Simulation summary

We ran r2SCAN+rVV10 on a surface Al atom (bonded to 4 O; 3.0 Å below the adsorbate-free surface's top heavy atom) beside the adsorbed product of the step O-H* + InMe3 → O-InMe2* + CH4 on amorphous Al2O3 with 7.2 OH per nm² (coverage 0.90 per nm²) (remark: one small patch, and a learned potential made the glass; the surface is metastable, as it has a lower form; the product may have lower forms) and found that its distance from Al to its nearest bonded O neighbour is 1.77 Å and its largest bonded Al–O distance is 1.80 Å.